DFT results

CaLa3In4 in P4/mmm / r²SCAN / absorptive part of the interband relative permittivity at 3 eV 10 / absorptive part of the interband relative permittivity at 5 eV 5.0
C12H8FeN10 in C2/m, monoclinic / r2SCAN+rVV10 / energy spacing of the two uppermost valence bands 0.18 eV